Simulation summary

SrZrAu2 [P4/mmm, No. 123], on the lattice of SrZrPd2 by GGA-PBEsol (remark: doubtful) -> mean carrier speed at the Fermi energy 3.305 10⁵ m/s
SrLa [P-3m1, No. 164] by r²SCAN (remark: doubtful) -> mean carrier speed at the Fermi energy 2.006 10⁵ m/s
Ni2GeSb [P-6m2] by BLYP -> mean carrier speed at the Fermi energy 5.295 10⁵ m/s
CeAu2In [Fm-3m, No. 225] by WC -> mean carrier speed at the Fermi energy 2.482 10⁵ m/s, electron spin polarization in an energy window around E_F 48.30 %, highest spin moment of any atom 0.507 Bohr magnetons
CaYPt2 [P4/mmm, No. 123], +1.5% uniaxial strain along [001] by DFT-LDA (remark: doubtful) -> mean carrier speed at the Fermi energy 7.042 10⁵ m/s
Sr2GaAl [R3m, No. 160] by rVV10 (remark: doubtful) -> mean carrier speed at the Fermi energy 3.053 10⁵ m/s
TiZn3 [P4/mmm] by HSE (remark: doubtful) -> mean carrier speed at the Fermi energy 7.218 10⁵ m/s
ZrAuGa2 [P4/mmm, No. 123] by HSE (remark: doubtful) -> mean carrier speed at the Fermi energy 8.625 10⁵ m/s
BaLa [P-3m1, No. 164] by DFT-LDA (remark: doubtful) -> mean carrier speed at the Fermi energy 2.308 10⁵ m/s
Y2InAl [Amm2, No. 38], on the lattice of Y2InSn by MS1 (remark: doubtful) -> mean carrier speed at the Fermi energy 2.998 10⁵ m/s
AgNi2Ga [P4/mmm] by DFT-LDA (remark: doubtful) -> mean carrier speed at the Fermi energy 3.644 10⁵ m/s
Ni2AuAl [P4/mmm, No. 123], on the lattice of Ni2AuGa by rSCAN -> mean carrier speed at the Fermi energy 3.031 10⁵ m/s, highest spin moment of any atom 0.000 Bohr magnetons
AgSn [Cmcm, No. 63] by optB88-vdW (remark: doubtful) -> mean carrier speed at the Fermi energy 9.542 10⁵ m/s
Sr2Au [I4/mmm, No. 139] by r²SCAN -> mean carrier speed at the Fermi energy 4.990 10⁵ m/s, direction-averaged Drude plasma frequency 4.427 eV, unscreened plasma energy in the basal plane 4.393 eV, unscreened plasma frequency along c 4.492 eV, (ρλ)_avg over directions 15.57 10⁻¹⁶ Ω m², ρ_0λ within the basal plane 15.04 10⁻¹⁶ Ω m²
CaLuGaSi [Amm2, No. 38] by DFT-LDA (remark: doubtful) -> mean carrier speed at the Fermi energy 2.999 10⁵ m/s
hcp Co [P6_3/mmc, No. 194], +2% uniaxial strain along [1-100], other dimensions held by GGA-PBEsol (remark: doubtful) -> mean carrier speed at the Fermi energy 3.418 10⁵ m/s
CV2 [P-3m1, No. 164], +3% uniaxial strain along [0001] by SCAN (remark: doubtful) -> mean carrier speed at the Fermi energy 2.258 10⁵ m/s
TiRuNiZn [Pmmm, No. 47], on the lattice of ScRuNiZn by GGA-PBEsol -> mean carrier speed at the Fermi energy 3.278 10⁵ m/s, highest spin moment of any atom 0.000 Bohr magnetons, direction-averaged Drude plasma frequency 2.470 eV, (ρλ)_avg over directions 34.45 10⁻¹⁶ Ω m²
L12 Pt3Ag, -0.8% uniaxial strain along [001] by LAK -> mean carrier speed at the Fermi energy 4.082 10⁵ m/s, strain energy E_s 0.235 meV atom⁻¹, uniaxial stress (+ tensile, − compressive) -0.617 GPa
Ba2GaAl [R3m, No. 160], +3% biaxial strain in the (0001) plane by SCAN (remark: doubtful) -> mean carrier speed at the Fermi energy 2.522 10⁵ m/s
kotulskite (PdTe) [P63/mmc], -0.75% uniaxial strain along [0001] by HISS (remark: doubtful) -> mean carrier speed at the Fermi energy 7.095 10⁵ m/s
Au2CdZn [P4/mmm, No. 123] by PBEsol+SOC (remark: doubtful) -> mean carrier speed at the Fermi energy 11.86 10⁵ m/s
AuInAg2 [P4/mmm, No. 123] by WC (remark: doubtful) -> mean carrier speed at the Fermi energy 9.812 10⁵ m/s
Mg2CuSn [P4/mmm], on the lattice of Mg2AuSn by HSE (remark: doubtful) -> mean carrier speed at the Fermi energy 10.41 10⁵ m/s